Computed values

Formula, Space group, System, Method, Remark, "kL (300 K, defect conc. 1e17 cm⁻³) [W m⁻¹ K⁻¹]", Lattice component of the thermal conductivity at 300 K with 1 × 10¹⁸ defects per cm³ [W m⁻¹ K⁻¹], Phonon thermal conductivity at 300 K and a defect density of 1 × 10¹⁹ cm⁻³ [W m⁻¹ K⁻¹], 300 K lattice thermal conductivity at a defect density of 1E20 cm-3 [W m⁻¹ K⁻¹]
wurtzite aluminum nitride, "P6_3mc, #186", "W_Al, +2 charge state with 1 unpaired spin, without phonon-carrier scattering, isotropic average", HSE06 (partly with r2SCAN force constants) + T-matrix and Boltzmann transport, "the same calculation in r2SCAN missed its lab check on dopants that give free carriers; the defect's scattering is probably a little low; leaves out scattering by the defect's spin or reorientation; from a small supercell, whose images affect the defect strongly; the force constants are rough", 336, 311, 225, 90.8